Computed values

Within DFT-r2SCAN, a Si substitutional on Ge in LaTaGe (P4/nmm) (substituted fraction x = 1/8) is found to have an a of 4.076 angstrom, a lattice parameter c of 8.444 angstrom, a ⟨dNN⟩ (dopant site, 8-fold coordination) of 2.893 angstrom and a ΔV_atom/V_atom of -0.158 %.
CaIr2In2 (Fmmm) was studied in PET-OMAD-S (machine-learned potential), where its cell volume per atom equals 21 Å3/atom.